First-principles data

An O vacancy with added NH (charge +4; 0.4 Å into the amorphous InGaZn4O7 from the interface; nearest its centre are N at 1.2 Å, H at 1.2 Å and O at 1.5 Å) in a stack of amorphous HfO₂/amorphous InGaZn₄O₇ heterostructure was studied in PBEsol on HSE06 geometries (remark: atoms' shifts narrowly missed their lab check; one small model of the interface; includes a wider rearrangement of the stack; atoms move off their sites; the passivant doesn't stay bonded at the defect), where its initial-state O 1s BE with the defect minus that without it, for one atom 1.5 Å from the defect center equals 2.14 eV, its initial-state O 1s BE with the defect minus that without it, for one atom 1.8 Å from the defect center equals 1.32 eV, its initial-state Ga 2p BE with the defect minus that without it, for one atom 2.0 Å from the defect center equals 0.73 eV, its initial-state Hf 4f BE with the defect minus that without it, for one atom 2.1 Å from the defect center equals 0.31 eV, its initial-state O 1s BE with the defect minus that without it, for one atom 2.3 Å from the defect center equals 0.36 eV and its initial-state O 1s BE with the defect minus that without it, for one atom 2.6 Å from the defect center equals 2.63 eV.
Interstitial H (charge +1; 0.4 Å into the amorphous SiO2 from the interface; nearest its centre are H at 0.0 Å, O at 1.0 Å and O at 2.2 Å) in a stack of monoclinic-phase (001) HfO₂ on top of a-SiO₂ was studied in PBEsol on HSE06 geometries (remark: atoms' shifts narrowly missed their lab check; one small model of the interface), where its initial-state O 1s BE with the defect minus that without it, for one atom 1.0 Å from the defect center equals 1.77 eV, its initial-state O 1s BE with the defect minus that without it, for one atom 2.2 Å from the defect center equals 0.59 eV, its initial-state O 1s BE with the defect minus that without it, for one atom 2.4 Å from the defect center equals 0.50 eV, its initial-state O 1s BE with the defect minus that without it, for one atom 2.5 Å from the defect center equals 0.39 eV, its initial-state Si 2p BE with the defect minus that without it, for one atom 2.6 Å from the defect center equals 0.44 eV and its defect-induced Hf 4f BE shift without final-state effects (one atom 2.7 Å from the defect center, lower signed value of the 2 site types there) equals 0.70 eV.
Within PBEsol on HSE06 geometries, interstitial H (charge +1; 1.9 Å into the amorphous Al2O3 from the interface; nearest its centre are H at 0.0 Å, O at 1.0 Å and O at 2.3 Å) in a stack of amorphous HfO₂/amorphous Al₂O₃ heterostructure (remark: atoms' shifts narrowly missed their lab check; one small model of the interface) is found to have a defect-induced O 1s core-level binding energy shift (initial-state approximation, single atom at 3.3 Å from the defect centre, higher-valued of 2 groups there) of 0.76 eV, an initial-state Hf 4f BE with the defect minus that without it, for one atom 3.4 Å from the defect center of 0.21 eV and an initial-state O 1s BE with the defect minus that without it, for one atom 3.4 Å from the defect center of 0.17 eV.
An N dangling bond (backed by two Si) (charge +1; 0.2 Å into the Si from the interface; nearest its centre are N at 0.0 Å, Si at 1.7 Å and Si at 1.7 Å) in a stack of nitrogen-containing SiO₂ on the (110) surface of silicon was studied in PBEsol on HSE06 geometries (remark: atoms' shifts narrowly missed their lab check; one small model of the interface; the defect has rebonded away from its first site), where its defect-induced O 1s core-level binding energy shift (initial-state approximation, single atom at 2.8 Å from the defect centre, higher-valued of 2 groups there) equals 0.61 eV, its initial-state Si 2p BE with the defect minus that without it, for one atom 3.0 Å from the defect center equals 0.32 eV, its initial-state Si 2p BE with the defect minus that without it, for one atom 3.4 Å from the defect center equals 0.50 eV, its initial-state Si 2p BE with the defect minus that without it, for one atom 3.6 Å from the defect center equals 0.50 eV, its initial-state O 1s BE with the defect minus that without it, for one atom 3.6 Å from the defect center equals 0.45 eV and its initial-state Si 2p BE with the defect minus that without it, for one atom 3.7 Å from the defect center equals 0.74 eV.
Within PBEsol on r2SCAN geometries, F on O's site (2.0 Å into the orthorhombic Hf0.5Zr0.5O2 from the electrode's outer plane that the polarization points towards; nearest its centre are F at 0.0 Å, Hf at 2.1 Å and Hf at 2.2 Å) in a stack of o-Hf₀.₅Zr₀.₅O₂ layer with TiN(111) contacts on both sides and a surplus of 5.6 O atoms per nm² (remark: atoms' shifts narrowly missed their lab check; one small model of the interface; the oxide has a head-to-head domain wall) is found to have a defect-induced O 1s core-level binding energy shift (initial-state approximation, single atom at 2.6 Å from the defect centre, higher-valued of 2 groups there) of -0.06 eV, an initial-state O 1s BE with the defect minus that without it, for one atom 2.7 Å from the defect center of -0.07 eV, an initial-state Ti 2p BE with the defect minus that without it, for one atom 2.9 Å from the defect center of -0.22 eV, an initial-state Hf 4f BE with the defect minus that without it, for one atom 3.0 Å from the defect center of -0.02 eV, an initial-state N 1s BE with the defect minus that without it, for one atom 3.1 Å from the defect center of -0.04 eV and an initial-state Ti 2p BE with the defect minus that without it, for one atom 3.1 Å from the defect center of 0.06 eV.
Within PBEsol on HSE06 geometries, interstitial C (charge +2; 1.9 Å into the amorphous SiO2 from the interface at the C face (000-1) of 4H-SiC; nearest its centre are C at 0.0 Å, O at 1.3 Å and O at 1.3 Å) in a stack of SiO2 on the polar faces of 4H-SiC (remark: atoms' shifts narrowly missed their lab check; one small model of the interface) is found to have an initial-state O 1s BE with the defect minus that without it, for one atom 2.8 Å from the defect center of 1.53 eV, an initial-state C 1s BE with the defect minus that without it, for one atom 2.9 Å from the defect center of 1.88 eV, an initial-state C 1s BE with the defect minus that without it, for one atom 3.0 Å from the defect center of 1.13 eV, an initial-state Si 2p BE with the defect minus that without it, for one atom 3.3 Å from the defect center of 1.29 eV, an initial-state C 1s BE with the defect minus that without it, for one atom 3.5 Å from the defect center of 1.34 eV and a defect-induced O 1s BE shift without final-state effects (one atom 3.5 Å from the defect center, lower signed value of the 2 site types there) of 1.30 eV.
Within PBEsol on HSE06 geometries, a Si dangling bond (backed by three Si) (charge -1; 0.4 Å into the Si from the Si/SiO2 interface at the channel's lower face; nearest its centre are Si at 0.0 Å, Si at 2.3 Å and Si at 2.4 Å) in a stack of Si(001) channel with La-doped HfO₂/SiO₂ as gate dielectric (remark: atoms' shifts narrowly missed their lab check; one small model of the interface) is found to have a defect-induced O 1s BE shift without final-state effects (one atom 3.5 Å from the defect center, lower signed value of the 2 site types there) of -0.38 eV, a defect-induced O 1s core-level binding energy shift (initial-state approximation, single atom at 3.5 Å from the defect centre, higher-valued of 2 groups there) of -0.19 eV, an initial-state Si 2p BE with the defect minus that without it, for one atom 3.6 Å from the defect center of -0.32 eV, an initial-state O 1s BE with the defect minus that without it, for one atom 3.6 Å from the defect center of -0.24 eV, an initial-state O 1s BE with the defect minus that without it, for one atom 3.7 Å from the defect center of -0.21 eV and an initial-state ΔBE(Si 2p) due to the defect (avg. of 2 atoms, 3.7 Å from defect center) of -0.35 eV.
Within PBEsol on r2SCAN geometries, an O vacancy (2.0 Å into the monoclinic HfO2(010) from the electrode's outer plane; nearest its centre are Hf at 1.7 Å, Hf at 1.8 Å and O at 2.0 Å) in a stack of TiN(001)/m-HfO₂(010)/TiN(001) stack (remark: atoms' shifts narrowly missed their lab check; one small model of the interface; the stack has a lower, rebuilt form) is found to have an initial-state O 1s BE with the defect minus that without it, for one atom 2.7 Å from the defect center of 0.13 eV, a defect-induced N 1s BE shift without final-state effects (one atom 2.8 Å from the defect center, lower signed value of the 2 site types there) of -0.02 eV, a defect-induced N 1s core-level binding energy shift (initial-state approximation, single atom at 2.8 Å from the defect centre, higher-valued of 2 groups there) of 0.13 eV, an initial-state Hf 4f BE with the defect minus that without it, for one atom 2.8 Å from the defect center of -0.31 eV, an initial-state N 1s BE with the defect minus that without it, for one atom 2.9 Å from the defect center of 0.05 eV and an initial-state N 1s BE with the defect minus that without it, for one atom 3.0 Å from the defect center of 0.07 eV.
An O vacancy (charge 0; 5.9 Å into the amorphous SiO2 from the interface; nearest its centre are Si at 1.4 Å, Si at 1.5 Å and O at 2.4 Å) in a stack of amorphous Al₂O₃/amorphous SiO₂ heterostructure was studied in PBEsol on HSE06 geometries (remark: atoms' shifts narrowly missed their lab check; one small model of the interface), where its initial-state O 1s BE with the defect minus that without it, for one atom 4.2 Å from the defect center equals -0.02 eV.
An O vacancy with added 2 H (charge +2; 6.0 Å into the amorphous In3GaZn2O8 from the interface; nearest its centre are In at 1.7 Å, O at 1.7 Å and In at 1.9 Å) in a stack of amorphous Al2O3 on amorphous In3GaZn2O8 was studied in PBEsol on HSE06 geometries (remark: atoms' shifts narrowly missed their lab check; one small model of the interface; includes a wider rearrangement of the stack; the passivant doesn't stay bonded at the defect), where its defect-induced O 1s BE shift without final-state effects (one atom 3.1 Å from the defect center, lower signed value of the 2 site types there) equals 0.61 eV, its defect-induced O 1s core-level binding energy shift (initial-state approximation, single atom at 3.1 Å from the defect centre, higher-valued of 2 groups there) equals 0.73 eV, its initial-state In 3d BE with the defect minus that without it, for one atom 3.3 Å from the defect center equals 1.20 eV, its initial-state O 1s BE with the defect minus that without it, for one atom 3.7 Å from the defect center equals 0.38 eV, its initial-state O 1s BE with the defect minus that without it, for one atom 3.8 Å from the defect center equals 1.40 eV and its initial-state O 1s BE with the defect minus that without it, for one atom 4.2 Å from the defect center equals 0.42 eV.
Within PBEsol on HSE06 geometries, an O vacancy (charge 0; 0.6 Å into the amorphous ZrO2 from the interface; nearest its centre are Al at 1.8 Å, Zr at 2.0 Å and Zr at 2.2 Å) in a stack of amorphous ZrO₂/amorphous Al₂O₃ heterostructure (remark: atoms' shifts narrowly missed their lab check; one small model of the interface) is found to have an initial-state O 1s BE with the defect minus that without it, for one atom 2.6 Å from the defect center of 0.14 eV, an initial-state O 1s BE with the defect minus that without it, for one atom 2.7 Å from the defect center of 0.07 eV, an initial-state O 1s BE with the defect minus that without it, for one atom 2.8 Å from the defect center of 0.06 eV, an initial-state O 1s BE with the defect minus that without it, for one atom 2.9 Å from the defect center of 0.05 eV, an initial-state Zr 3d BE with the defect minus that without it, for one atom 3.1 Å from the defect center of 0.00 eV and an initial-state O 1s BE with the defect minus that without it, for one atom 3.6 Å from the defect center of -0.02 eV.
Within PBEsol on r2SCAN geometries, interstitial O (2.1 Å into the amorphous Al2O3 from the electrode's outer plane; nearest its centre are O at 0.0 Å, Al at 1.9 Å and Ti at 1.9 Å) in a stack of amorphous Al2O3 between TiN(001) electrodes with 5.2 more O per nm² (remark: atoms' shifts narrowly missed their lab check; one small model of the interface; the stack has a lower, rebuilt form; includes a wider rearrangement of the stack; atoms move off their sites) is found to have an initial-state O 1s BE with the defect minus that without it, for one atom 3.0 Å from the defect center of 0.64 eV, an initial-state ΔBE(N 1s) due to the defect (avg. of 2 atoms, 3.1 Å from defect center) of -0.51 eV, an initial-state O 1s BE with the defect minus that without it, for one atom 3.1 Å from the defect center of -0.02 eV, a defect-induced O 1s XPS binding energy shift in the initial-state approximation for an atom located 3.2 Å from the center of the defect, ranked 3rd of the 3 types there in descending order of value of -0.42 eV, a defect-induced O 1s XPS binding energy shift in the initial-state approximation for an atom located 3.2 Å from the center of the defect, ranked 2nd of the 3 types there in descending order of value of 0.09 eV and an initial-state contribution to the defect-induced O 1s binding-energy shift ΔEB of an individual atom 3.2 Å from the defect center (algebraically largest of 3 distinct shifts at that distance) of 0.19 eV.